Computed values

Within LDA+U, orthorhombic FeP3O7 (space group C2221) (remark: not the ground state; doubtful) is found to have a density of states within about 0.4 eV of the Fermi level of 0.242 states/eV per atom.
triclinic Ti2Pt2S6TeSe (space group P1) was studied in HSE06+D3(BJ), where its theoretical band gap equals 0.6 eV.
monoclinic V3Ni2 (space group C2/c) was studied in r2SCAN+rVV10, where its volume equals 12 Å³ per atom.
Within r2SCAN, monoclinic Pd3Pt3Al8 (space group P2/m) is found to have a mean distance from the Al site to its first shell of neighbours of 2.619 Å.
Within LAK, tetragonal Mg2Zr2Mn (space group I4/mmm) is found to have a theoretical band gap of 0.0 eV.
tetragonal CuGaSnSe4 (space group I-4) was studied in vdW-DF, where its hole mass (harmonic mean over directions) equals 0.388 m_e.
Within r2SCAN, monoclinic Ba2GeO4 (space group P21/c) is found to have a volume of 17 Å³ per atom.
Within PBEsol, CuFeO2 (space group C2/m) (+2.4% biaxial strain in the (001) plane) (remark: doubtful) is found to have an energy relative to the unstrained cell of 4.801 meV/atom.
In2Al5P5N2 (space group R3m) was studied in MACE-MPA-0 (machine-learned potential), where its bulk modulus equals 86 GPa.
Within vdW-DF2, cubic HfPtNi4 (space group F-43m) is found to have a density of states within about 0.2 eV of the Fermi level of 0.978 states/eV per atom.
CdAl4Se7 (space group C2/c) was studied in r2SCANh, where its theoretical smallest direct gap equals 1.955 eV.
Within HSE06, rhombohedral Ni3GaVSe8 (space group R3m) is found to have a theoretical band gap of 0.0 eV.
triclinic C7H6N4S (space group P-1) was studied in PET-OMat-S+D3(BJ) (machine-learned potential), where its lowest optical phonon at the zone centre (negative if imaginary) equals 37.23 cm⁻¹.
cubic TiWCo6 (space group Fm-3m) was studied in LDA, where its density of states within about 0.2 eV of the Fermi level equals 0.947 states/eV per atom.
trigonal MgCd3Zn2S6 (space group P3m1) (-3% biaxial strain in the (11-20) plane) was studied in PBEsol, where its hole mass (harmonic mean over directions) equals 0.504 m_e, its energy relative to the unstrained cell equals 11.73 meV/atom and its mean in-plane stress, positive in tension equals -2.525 GPa.
MoCr4Al (space group F-43m) was studied in r2SCAN, where its density of states within about 0.2 eV of the Fermi level equals 0.547 states/eV per atom.